Compound & System & Method & Restoring force on the SiCl group at t = 126.7 fs [eV/Å] & Restoring force on the SiCl group at t = 161.9 fs [eV/Å] & Restoring force on the SiCl group at t = 205.9 fs [eV/Å] \\
\hline
Si0.5Ge0.5(100)-(2×1), with one H on each dimer atom, then modified (H replaced by Cl: 3.3 per nm²) & recoil ejection of SiCl from the surface, kick along the outward normal to the group SiCl as a whole, which has 3 Si-Ge bonds to the surface and whose Si lies 1.93 Å below the highest atom, 1.22 nm² cell at 0 K, one trajectory after a recoil of 8.046 eV & r2SCAN molecular dynamics & 0.71 & 0.45 & 0.24 \\